We ran r²SCAN on CaTi3N4 [I4/mmm, no. 139] and found that its calculated electronic band gap is 0.00 eV.

We ran r²SCAN+U on Bi2MgMnO6 [R3, no. 146] and found that its mean atomic volume is 12.0 Å3/atom.

When a (0001)-oriented CaLaNi2Si2 surface [P-3m1, no. 164] is calculated with r²SCAN (remark: on the NiSi side of (0001), nearest to Ni and Si), the dissociative adsorption barrier of gas-phase NH3 (r2SCAN) is 0.04 eV, the NH3 dissociation barrier relative to the adsorbed molecule at the r2SCAN level is 0.83 eV, the transition-state (TS) energy for NH3 splitting at the r2SCAN level is 0.042 eV and the dissociative chemisorption energy of NH3 with fragments on neighbouring sites at the r²SCAN level is -1.21 eV.

When a (10-17)-oriented BiAl(BO3)2 surface [R-3, no. 148] is calculated with r²SCAN, the surface energy per unit area is 0.75 J m-2.

We ran HSE on GdHCl2 [P21/m] and found that its calculated lowest direct bandgap is 4.55 eV.

When CrTe8Se7O32 [P1, no. 1] is calculated with r²SCAN, the formation energy per atom is -0.96 eV per atom.

When a (110)-oriented Mg2CdZnO4 surface [I-42m, no. 121] is calculated with band alignment in G0W0 (on r²SCAN's bands), the G₀W₀ ionisation potential (IP) is 7.36 eV and the EA (G0W0, most stable surface) is 3.69 eV.

When a (110)-oriented MgPdIn surface [F-43m, no. 216] is calculated with r²SCAN+rVV10, the surface energy per unit area is 1.08 J m-2.

We ran r²SCAN+rVV10 on Zr2Ag3 [P4/nmm, no. 129] and found that its modulus of rigidity is 48 GPa and its E-modulus is 129 GPa.

When Zr replacing As in MgAs2 [I4_122, no. 98] is calculated with the study of a defect (r²SCAN, along one configuration coordinate), the full width at half height of the defect luminescence band at 300 K is 0.24 eV and the total Huang-Rhys (HR) factor of the defect centre is 8.4.

When a (10-12)-oriented YMgNi2Ge2 surface [P-3m1, no. 164] is calculated with PET-MAD, on structures that it relaxed and DFT didn't (remark: on (10−12), nearest to Ni and Y), the MLIP activation barrier E_a for NH3 dissociation from the gas phase at MLIP-optimized geometries is 0.23 eV, the MLIP activation barrier E_a for dissociation of adsorbed NH3 at MLIP-optimized geometries is 1.29 eV, the MLIP transition-state energy for NH3 dissociation on MLIP-relaxed structures is 0.23 eV and the MLIP energy of adjacent coadsorbed NH3 fragments (MLIP-relaxed structures) is -0.71 eV.

We ran r²SCAN on Sc4TlAl [P-6m2, no. 187] and found that its modulus of rigidity is 42 GPa and its E-modulus is 105 GPa.